crystal	symmetry	theory	remark	KCd2InSe4–KCd2InTe4 mixing energy (I-42m endmembers as reference) [meV per atom]
KCd2InTeSe3	Cm, No. 8	r2SCAN+D3(BJ)-ATM	doubtful: the cell and its end members may not have kept one structure	-3.349